Calculations on a (100)-oriented surface of monoclinic HfTlS$_2$F [No. 11] (15.0 Å film) with DFT (r2SCAN) yield a CBM depth below vacuum of 4.47 eV.